ordered TaW$_{1.5}$Mo$_{1.5}$ (space group #25) by WC → electronic density of states near the Fermi level (within about 0.4 eV) 0.474 states/eV per atom
A15 V$_3$Al, $\mathrm{In_{Al}}$, 25% In doping by r²SCAN+D3(BJ) → electronic density of states near the Fermi level (within about 0.4 eV) 1.290 states/eV per atom
NbPtS$_3$Se (space group #6), neutral $\mathrm{V_{Pt}}$, 24-atom host supercell by DFT (LDA) → electronic density of states near the Fermi level (within about 0.4 eV) 0.176 states/eV per atom
Sc$_4$AsS$_4$ (space group #87), $\mathrm{Ga_{As}}$, sublattice concentration 1/4 by DFT (LDA) → electronic density of states near the Fermi level (within about 0.4 eV) 0.381 states/eV per atom
In$_9$GaSnPb (space group #25) by DFT (LDA) (remark: doubtful: the k-mesh, or the interpolation on it, may be too coarse) → electronic density of states near the Fermi level (within about 0.4 eV) 0.397 states/eV per atom
MoP (space group P3m1), Zr substituting for Mo, 1 in 18 by DFT-PBEsol → electronic density of states near the Fermi level (within about 0.4 eV) 0.422 states/eV per atom
TaPd (space group P4/nmm), Pb substituting for Pd, 1 in 16 by DFT-r2SCAN → electronic density of states near the Fermi level (within about 0.4 eV) 0.646 states/eV per atom
Sr2Pt4Zn3In (space group P-4m2), neutral In-on-Sr antisite, 30-atom cell by r²SCAN+SOC → electronic density of states near the Fermi level (within about 0.4 eV) 0.337 states/eV per atom
V4CoRh5Pt2 (space group C2/m) by DFT-r2SCAN → electronic density of states near the Fermi level (within about 0.4 eV) 0.922 states/eV per atom, E$_{mix}$ (ref. V$_2$Rh$_3$Pt and V$_2$Co$_3$Pt, both Cmmm) 6.321 meV/atom
Ni$_2$Sn$_2$Sb (space group #2) by DFT-PBEsol → electronic density of states near the Fermi level (within about 0.4 eV) 0.455 states/eV per atom
TaNbW2 (space group F-43m) by r²SCAN+SOC → electronic density of states near the Fermi level (within about 0.4 eV) 0.704 states/eV per atom
ordered Zr$_{0.125}$Ti$_{0.875}$N (space group #65) by AM05 → electronic density of states near the Fermi level (within about 0.4 eV) 0.410 states/eV per atom
MgZr$_2$In$_5$ (space group #55), $\mathrm{Cd_{In}}$ (site 2 of 3), sublattice concentration 1/20 by HSE12s → electronic density of states near the Fermi level (within about 0.4 eV) 0.316 states/eV per atom
Ti$_3$TaSn$_2$ (space group #164), neutral $\mathrm{Sn_{Ta}}$, 54-atom host supercell by DFT-PBEsol → electronic density of states near the Fermi level (within about 0.4 eV) 0.837 states/eV per atom
BaIr2BAs (space group I4mm), Ge substituting for As, 1 in 5 by DFT-PBEsol → electronic density of states near the Fermi level (within about 0.4 eV) 0.349 states/eV per atom
Ti$_3$Rh$_2$NiGaAl$_2$ (space group #38) by TM (remark: doubtful: the average over energy may be far from the value at the Fermi level itself, and can even change the other way) → electronic density of states near the Fermi level (within about 0.4 eV) 0.529 states/eV per atom
Ta5Ru6Pt (space group C2/m) by MS0 → electronic density of states near the Fermi level (within about 0.4 eV) 0.566 states/eV per atom
Nb$_2$IrRh (space group #123), neutral $\mathrm{Nb_{Ir}}$, 32-atom host supercell by r²SCAN+D3(BJ)+SOC → electronic density of states near the Fermi level (within about 0.4 eV) 0.732 states/eV per atom
Si$_4$CGe$_3$ (space group #115), neutral $\mathrm{V_{Si}}$ (next to 4 Ge), 64-atom host supercell by DFT (LDA) → electronic density of states near the Fermi level (within about 0.4 eV) 0.111 states/eV per atom
Ru$_3$Rh$_4$Co$_7$ (space group #156) by optB88-vdW → electronic density of states near the Fermi level (within about 0.4 eV) 1.191 states/eV per atom, spin polarisation near the Fermi level -11.24 %, largest local magnetic moment (spin contribution) 1.646 μB
ScTiSnN (space group #164), neutral $\mathrm{V_{Sc}}$, 32-atom host supercell by DFT-HSE06 → electronic density of states near the Fermi level (within about 0.4 eV) 0.453 states/eV per atom
SrCa$_2$Zn$_2$ (space group #127) by DFT (LDA) → electronic density of states near the Fermi level (within about 0.4 eV) 0.806 states/eV per atom
SnAu$_2$SbBi$_2$ (space group #8) by DFT-HSE06 → electronic density of states near the Fermi level (within about 0.4 eV) 0.312 states/eV per atom
In$_3$GaN$_2$As$_2$ (space group #38) by DFT-r2SCAN → electronic density of states near the Fermi level (within about 0.4 eV) 0.127 states/eV per atom
Mo$_3$Al$_8$ (space group #12), $\mathrm{Pb_{Al}}$ (site 4 of 4), sublattice concentration 1/24 by r²SCAN+SOC → electronic density of states near the Fermi level (within about 0.4 eV) 0.171 states/eV per atom
Sc$_3$PtGa$_2$Al$_3$ (space group #189), neutral $\mathrm{Sc_{Al}}$, 27-atom host supercell by r²SCAN+SOC (remark: doubtful: the average over energy may be far from the value at the Fermi level itself, and can even change the other way) → electronic density of states near the Fermi level (within about 0.4 eV) 0.316 states/eV per atom
A15 Ta$_3$Sn, $\mathrm{Si_{Sn}}$, sublattice concentration 1/8 by optB88-vdW → electronic density of states near the Fermi level (within about 0.4 eV) 0.962 states/eV per atom
Y2Pt4InGa3 (space group P-4m2), neutral In-on-Pt antisite (site 2 of 3), 30-atom cell by BLYP → electronic density of states near the Fermi level (within about 0.4 eV) 0.541 states/eV per atom
CaPdPtGe$_2$ (space group #119) by r²SCAN+rVV10 → electronic density of states near the Fermi level (within about 0.4 eV) 0.477 states/eV per atom
Fe$_5$Co$_7$ (space group #156) by DFT-HSE06 → electronic density of states near the Fermi level (within about 0.4 eV) 0.437 states/eV per atom, spin polarisation near the Fermi level -48.19 %, largest local magnetic moment (spin contribution) 3.219 μB
La$_2$Rh$_5$B$_4$ (space group #69) by MS0 → electronic density of states near the Fermi level (within about 0.4 eV) 0.304 states/eV per atom
ScPd6Ge2 (space group P-62m) by DFT (LDA) → electronic density of states near the Fermi level (within about 0.4 eV) 0.342 states/eV per atom